Co<sub>3</sub>Ti<sub>3</sub>Si<sub>2</sub>Ge (P-6, No. 174) by DFT (PBE) → atomic volume 13 Å3/atom
Zn<sub>5</sub>MgS<sub>6</sub> (Cm, No. 8) by DFT (PBE) → atomic volume 21 Å3/atom
Zr<sub>4</sub>C<sub>3</sub>N (Pm-3m, No. 221) by DFT (PBEsol) → atomic volume 12 Å3/atom
Zr<sub>3</sub>HfN<sub>4</sub> (Pm-3m, No. 221) by DFT (r2SCAN) → atomic volume 12 Å3/atom